| compound | system | method | remark | adsorbate-induced vacuum level shift relative to the adsorbate-free surface [eV] |
|---|---|---|---|---|
| clean GaN(10-10) surface | intact adsorbed aniline, surface coverage 1.01 nm⁻² | r²SCAN on r²SCAN+rVV10 geometries | - | -1.17 |
| silanol-terminated SiO2 (α-cristobalite, (101) face) with 4.9 single ≡Si–OH sites per nm² | intact adsorbed AlBr3, surface coverage 0.61 nm⁻² | r²SCAN on r²SCAN+rVV10 geometries | - | 0.51 |
| bare a-InGaZnO4 | intact adsorbed SiH3(NiPr2), surface coverage 0.86 nm⁻² | r²SCAN on r²SCAN+rVV10 geometries | one small patch, and a learned potential made the glass; partly dissociated, with a bond stretched by over 18%; at best metastable, as a reacted form is lower; a bond of the surface opens | -1.47 |
| amorphous HfO2 bearing 6.7 OH groups per square nanometer | intact adsorbed InMe3, surface coverage 0.84 nm⁻² | r²SCAN on r²SCAN+rVV10 geometries | one small patch, and a learned potential made the glass | 0.53 |
| amorphous Al2O3 bearing 7.2 OH groups per square nanometer | reacted CF2 (turned into CH2F2O (with H2O from the slab, with no bond to the surface)), surface coverage 0.90 nm⁻² | r²SCAN on r²SCAN+rVV10 geometries | one small patch, and a learned potential made the glass; the surface is metastable, as it has a lower form; other products may be lower | -0.24 |
| NH2/NH-terminated β-Si3N4(0001) with 6.0 NH2 nm⁻² and 6.0 NH nm⁻² | adsorbed product of the step N-Hf(NMe2)3* + NH3 → N-Hf(NH2)(NMe2)2* + HNMe2 (earlier: Hf(NMe2)4 binds at N-H and loses NMe2 as HNMe2), surface coverage 0.67 nm⁻² | r²SCAN on r²SCAN+rVV10 geometries | the product may have lower forms | 0.62 |
| hydroxylated cubic bixbyite Y2O3(111) (3.1 bridging OH/nm²) | adsorbed product of the step O-H* + SiMe3(NMe2) → O-SiMe3* + HNMe2, surface coverage 0.52 nm⁻² | r²SCAN on r²SCAN+rVV10 geometries | the product may have lower forms | 0.08 |
| bare Si(100), with buckled dimers (p(2×2)) | reacted SOCl2 (split into OS (on Si) and 2 × Cl (on Si)), coverage 0.85 per nm² | r²SCAN on r²SCAN+rVV10 geometries | other products may be lower | 0.36 |
| amorphous Ta2O5 bearing 4.7 OH groups per square nanometer | adsorbed product of the step O-HfCl3* + H2O → O-HfCl2(OH)* + HCl (earlier: HfCl4 binds at O-H and loses Cl as HCl), surface coverage 0.79 nm⁻² | r²SCAN on r²SCAN+rVV10 geometries | one small patch, and a learned potential made the glass; the surface is metastable, as it has a lower form; the product may have lower forms | 1.10 |
| clean monoclinic ZrO2(-111) surface | reacted acetylacetone (enol) (split into C5H7O2 (on Zr) and H (on O)), surface coverage 0.75 nm⁻² | r²SCAN on r²SCAN+rVV10 geometries | other products may be lower | -0.69 |
| MgO with a hydroxylated (111) face carrying bridging OH at an areal density of 13.1 nm⁻² | adsorbed product of the step OH* + EtSH → SEt* + H2O, surface coverage 1.09 nm⁻² | r²SCAN on r²SCAN+rVV10 geometries | the product may have lower forms | 1.18 |
| OH-covered β-Ga2O3(010) (terminal hydroxyl density 5.8 nm⁻², bridging hydroxyl density 5.8 nm⁻²) | adsorbed product of the step O-H* + MoO2Cl2 → O-MoO2Cl* + HCl, surface coverage 0.73 nm⁻² | r²SCAN on r²SCAN+rVV10 geometries | the product may have lower forms | 0.38 |